Calculated properties

ZrCo5Si3 [P63/m, No. 176]; r2SCAN; mean Bader charge (Zr) 1.75 e; mean Bader charge (Co) -0.47 e; mean Bader charge (Si) 0.20 e
ScAu5Zn6 [Immm, No. 71]; r2SCAN; interband ε2 (0.5 eV) 107; interband ε2 (0.75 eV) 69; interband ε2 (1 eV) 46; interband ε2 (1.25 eV) 46; interband ε2 (1.5 eV) 44; interband ε2 (2 eV) 30
Ta4Mn2Si5 [Ibam]; r2SCAN; largest spin moment within a sphere 2.64 μB; best other order less best altermagnet -375 meV per magnetic atom
Sn2TeI2 [R-3m]; r²SCAN+rVV10; electrons per atom (filled shells, Sn 5s) 1.9; band centre from the valence band top (filled shells, Sn 5s) -6.12 eV; electrons per atom (filled shells, Sn 5p) 1.8; electrons per atom (filled shells, Te 5s) 1.8; band centre from the valence band top (filled shells, Te 5s) -11.34 eV; electrons per atom (filled shells, Te 5p) 4.4
Tl2Fe2O7 [R-3m]; r²SCAN+U; states at Fermi level with spin-orbit coupling 0.13 per eV per atom
Zr2Ni3PtSi4 [P-4m2, No. 115]; r2SCAN; colour CIELAB (L*) 77; colour CIELAB (a*) -2; colour CIELAB (b*) 1; colour CIELAB (C*) 3
LiWSbO6 [Pbcn, No. 60]; r2SCAN; energy above hull 0.0 meV/atom; cohesive energy 5.30 eV/atom; density 6.64 g/cm³; formation energy with spin-orbit coupling -2.051 eV/atom
CuAu2Zn [P4/mmm]; r2SCAN; volume 15.0 Å³ per atom
V2OF5 [Pc, No. 7]; r²SCAN+U; mean Bader basin volume (V) 7.3 Å³; mean Bader basin volume (O) 14.9 Å³; mean Bader basin volume (F) 14.0 Å³
YSbO4 [P21/c, No. 14]; r2SCAN (remark: elastically unstable); elastic constant (C44) 104 GPa; elastic constant (C55) 70.7 GPa; elastic constant (C66) -12.7 GPa; elastic constant (C15) 19.3 GPa; elastic constant (C25) 21.9 GPa; elastic constant (C35) 0.9 GPa
Y5RuRh4 [P4/mmm, No. 123]; r2SCAN; unscreened plasma energy of free electrons 4.34 eV; least unscreened plasma energy over polarisations 4.21 eV; lowest plasmon 11.38 eV; plasmonic quality −ε1/ε2 at 633 nm 0.44; sunlight absorbed by an opaque piece 40 %; daylight through a 10 nm film 43 %
NbMnCo2 [P4/mmm, No. 123]; r2SCAN; site moments (Nb) -0.19 μB; site moments (Mn) 3.53 μB; site moments (Co) 1.45 μB